compound & case & theory & remark & molecular adsorption energy, E(surface + molecule) − E(surface) − E(molecule) [eV] \\
\hline
pristine Ru(0001) & HfCl4 adsorbed on a full inhibitor layer of N,N-dimethylaniline (bound by PhNMe2 → C8H10N* + ½ H2; 1.9 per nm²), slab cell with a surface area of 1.57 nm² & r2SCAN+rVV10 & not checked against measurements & -0.70 \\
non-crystalline Al2O3 with 7.2 surface OH groups per square nanometer & MoO2Cl2 adsorbed on a full inhibitor layer of aniline (bound by aniline + OH* → C6H6N* + H2O; 4.5 per nm²), slab cell with a surface area of 1.11 nm² & r2SCAN+rVV10 & not checked against measurements; one patch of a glass that a learned potential made; the slab has a lower form & -0.31 \\
amorphous SiO2 with 4.1 OH per nm² & bis(ethylbenzene)molybdenum adsorbed on a full inhibitor layer of acetic acid (bound by AcOH + OH* → C2H3O2* + H2O; 3.4 per nm²), less one molecule per cell,, 1.45 nm² cell & optB88-vdW//r2SCAN+rVV10 & not checked against measurements; a structure isn't fully relaxed; one patch of a glass that a learned potential made; the slab has a lower form & -0.95 \\
TiN(111), with a full layer of O in the places of the next N, and H on one O in three & tricarbonyl(cycloheptatriene)molybdenum adsorbed, 0.93 nm² cell & rev-vdW-DF2//r2SCAN+rVV10 & not checked against measurements & -0.83 \\
pristine W(110) & HfCl4 adsorbed on a full inhibitor layer of 1-hexyne (bound by BuCCH → C6H9* + ½ H2; 5.4 per nm²), slab cell with a surface area of 1.48 nm² & optB88-vdW//r2SCAN+rVV10 & not checked against measurements & -0.56 \\
a-Si3N4 with an areal density of 4.3 per nm² for NH2 and 4.3 per nm² for NH & Mo(CO)6 adsorbed on a full inhibitor layer of butanal (bound by butanal → C4H8O*; 0.9 per nm²), slab cell with a surface area of 1.16 nm² & HSE06-D3(BJ)//r2SCAN+rVV10 & not checked against measurements; one patch of a glass that a learned potential made; the slab has a lower form & -0.69 \\
non-crystalline HfO2 with 6.7 surface OH groups per square nanometer & bis(cyclopentadienyl)dimethylhafnium adsorbed on a full inhibitor layer of (dimethylamino)trimethylsilane (bound by SiMe3(NMe2) + H* → SiC3H9* + C2H7N; 2.5 per nm²), slab cell with a surface area of 1.19 nm² & r2SCAN+rVV10 & not checked against measurements; one patch of a glass that a learned potential made & -0.76 \\
pristine Mo(110) & triethylaluminium adsorbed, slab cell with a surface area of 1.12 nm² & r2SCAN+rVV10 & - & -2.61 \\